Q: What does r2SCAN+rVV10 with independent particles and HSE06's gap, at 2000 nm give for defect chalcopyrite ZnGa2Se4 (gap: HSE06, wavelength: 2000, thickness: 500)?
A: The refractive index at 2000 nm is 2.61 and the birefringence at 2000 nm is 0.003.